[r²SCAN] the Σ9 (552)/(-1-12)[1-10] asymmetric tilt grain boundary in CsCl-type RuAl: closest Al-Al approach = 2.49 angstrom, d_min(Al-Ru) = 2.31 angstrom, closest Ru-Ru approach = 2.48 angstrom